{"compound": "gas-phase reaction between BBr₃ and SiH₃ yielding BBr₂ and SiH₃Br by abstraction", "method": "ωB97X-D3(BJ)", "B-Br distance (reacting bond in the first reactant) [Å]": 1.89, "B-Br Mayer bond order (reacting bond in the first reactant)": 1.38, "Hirshfeld charge on the B in the first reactant [e]": 0.09}
{"compound": "the gas-phase abstraction BBr3 + H → BBr2 + HBr", "method": "ωB97X-D3(BJ)", "B-Br distance (reacting bond in the first reactant) [Å]": 1.89, "B-Br Mayer bond order (reacting bond in the first reactant)": 1.38, "Hirshfeld charge on the B in the first reactant [e]": 0.09}
{"compound": "transition state for the gas-phase ligand-exchange reaction BBr₃ + Si₂H₆ → BHBr₂ + SiH₃SiH₂Br", "system": "singlet path", "method": "ωB97X-D3(BJ)", "B-Br distance (breaking bond) [Å]": 2.10, "B-Br Mayer bond order (breaking bond)": 0.84, "Si-H distance (breaking bond) [Å]": 1.91, "Si-H Mayer bond order (breaking bond)": 0.28, "B-H distance (forming bond) [Å]": 1.23, "B-H Mayer bond order (forming bond)": 0.68}
{"compound": "gaseous BBrI2", "system": "name: bromodiiodoborane", "method": "ωB97X-D3(BJ)", "B-Br distance [Å]": 1.890, "B-I distance (center to ligand) [Å]": 2.099, "Br-B-I angle [degrees]": 120, "I-B-I angle [degrees]": 120}